When hexagonal Re$_{3}$Pd (#194) is calculated with r2SCAN meta-GGA, the shear modulus G is 190 GPa and the elastic modulus is 476 GPa.